Calculated properties

Ti2Ru4Ni2Al3Si (I4mm), -1% biaxial strain in the (001) plane by PET-OMat-S (machine-learned potential) => energy difference ΔE with respect to the unstrained lattice 3.363 meV atom⁻¹, mean biaxial stress (tension positive) -4.025 GPa
LiNbO3-type ZnTiO3 (R3c) by DFT-r2SCAN => configurational energy relative to the ordered R$\bar{3}$ structure containing 25% unlike pairs 25.72 meV atom⁻¹
Ba3Tl2P4 (C2/c) by DFT-r2SCAN => cell volume per atom 31.1 Å3/atom
Gd2BiO2 (I4/mmm) by PBEsol+U+SOC => net magnetic moment μ 2.79 μ_B/atom
LuTlRb$_2$Cl$_6$ (P4/mmm, No. 123) by rev-vdW-DF2 (remark: doubtful: the gap is so narrow that the bands may be inverted) => harmonic mean of the directional hole effective masses 0.240 m_e
Pd4InSn2Sb (Pmm2) by PBEsol+DMFT => calculated band-gap energy 0.00 eV
NiPd$_2$CoFe$_4$ (I4/mmm, No. 139), +1.2% biaxial strain parallel to (001) by DFT (LDA) => net magnetic moment μ 1.67 μ_B/atom
W$_7$Ti$_2$ (P$\bar{3}$m1, No. 164), [1$\bar{1}$00] axis strained uniaxially by +3.6% by DFT-PBEsol => cell volume per atom 15.7 Å3/atom
Nb$_2$Zr$_3$Se$_{10}$ (C2/m, No. 12) by PBEsol+DMFT => largest lasting magnetic moment of any d shell in the paramagnetic regime 0.228 Bohr magnetons, instantaneous d-shell moment (maximum over sites) 1.713 Bohr magnetons, effective mass enhancement 1.129
PdCo$_3$Mn (Imm2, No. 44), -2.4% biaxial strain parallel to (010) by DFT-PBEsol (remark: doubtful) => maximum first-shell Mn–neighbour separation r$_{max}$ 2.530 Å, strain perpendicular to the (010) plane 2.827 %
zinc aluminate (P$\bar{4}$2m, No. 111), in the unit cell of CdAl$_2$O$_4$ by GW (G0W0 from r2SCAN) => calculated smallest direct gap 4.992 eV
CBrN (R3m, No. 160) by rVV10 => calculated smallest direct gap 4.956 eV
SnTaHfTe$_6$ (P3m1, No. 156), [1$\bar{1}$00] axis strained uniaxially by -3% by r2SCAN+D3(BJ) => ⟨ε$_⊥$⟩ 0.815 %
Lu$_5$Se$_4$S (I4/mmm, No. 139), -1% biaxial strain parallel to (001) by DFT-PBEsol (remark: doubtful) => energy difference ΔE with respect to the unstrained lattice 2.812 meV atom⁻¹
Os2Fe4GaSn (Amm2), +2.4% biaxial strain in the (010) plane by DFT-PBEsol => cell volume per atom 13.7 Å3/atom
ZrMn4In (F-43m), spins tetrahedral by HSEsol => net magnetic moment μ 0.00 μ_B/atom
PuSi$_3$ (P4/mmm, No. 123) by DFT-PBEsol => mass density 8.668 g/cc, avg. NN distance r$_{NN}$ 2.801 Å, lattice constant a 4.011 Å, lattice parameter c 3.909 Å, average of the 12 shortest interatomic distances from the Si site 2.812 Å
Ti4MoWSe2Te10 (Cm), -2% uniaxial strain along [010] by DFT-r2SCAN => average DOS within approximately ±0.4 eV of the Fermi level 0.684 states/eV per atom
Au$_2$AgSb (Pmmm, No. 47) by DFT-PBEsol => calculated band-gap energy 0.00 eV
NiPd$_3$Mn$_2$ (C2/m, No. 12) by PBEsol+DMFT => largest lasting magnetic moment of any d shell in the paramagnetic regime 3.936 Bohr magnetons, instantaneous d-shell moment (maximum over sites) 4.028 Bohr magnetons
Y2RuZnC (P4/mmm), +2% biaxial strain in the (100) plane by DFT-PBEsol => average DOS within approximately ±0.2 eV of the Fermi level 0.324 states/eV per atom, energy difference ΔE with respect to the unstrained lattice 15.35 meV atom⁻¹, mean biaxial stress (tension positive) 6.379 GPa
TiCu$_2$Ag$_2$S$_4$ (I$\bar{4}$2m, No. 121) by PET-OMat-S (machine-learned potential) => lowest zone-center optical phonon frequency (negative if imaginary) 51.84 cm-1
ZnHgSe$_2$ (Cm, No. 8), Cm atomic arrangement with 54% mixed pairs by DFT-HSE06 => calculated band-gap energy 0.91 eV
SbGaO3 (Cm) by DSH => strong-absorption edge at α = 10 × 10⁴ cm⁻¹ 5.221 eV, optical reflectivity at a wavelength of 589 nm 12.02 %, real refractive index (589 nm) 2.061, absorption index k at 589 nm 0.000, real refractive index (193 nm) 2.364, absorption index k at 193 nm 0.771
Pb$_4$AsSbBr$_2$ (P2/m, No. 10) by DFT-PBEsol => calculated band-gap energy 0.00 eV
TlAg$_4$Sc$_5$ (P4/mmm, No. 123) by r2SCAN+SOC => formation energy -0.32 eV/atom
Pb$_2$V$_3$HfC$_2$ (P3m1, No. 156) by DFT-r2SCAN => formation energy -0.37 eV/atom
Li2HAsS4 (P1), on the lattice of Li2HPS4 by GAM => harmonic mean of the directional hole effective masses 1.679 m_e
Cu$_2$Rh$_7$Sr$_3$ (R$\bar{3}$m, No. 166) by optB88-vdW => calculated band-gap energy 0.00 eV
TaBaP$_2$ (R$\bar{3}$m, No. 166) by RPA@r2SCAN => formation energy -0.86 eV/atom
AsNi2GaO6 (R3) by DFT-PBEsol => stiffness matrix element C33 290.5 GPa, stiffness matrix element C44 78.28 GPa, maximum local spin moment 1.438 Bohr magnetons, Poisson's ratio (Hill) 0.316, longitudinal wave speed c$_L$ in a polycrystal 7.103 km s⁻¹, transverse sound velocity v$_t$ of the polycrystalline aggregate 3.684 km s⁻¹
RbCrS2O8 (P-3), +2.4% shear strain between [0001] and [1-100] by DFT-r2SCAN => maximum local spin moment 2.842 Bohr magnetons, energy difference ΔE with respect to the unstrained lattice 0.647 meV atom⁻¹, shearing stress 0.617 GPa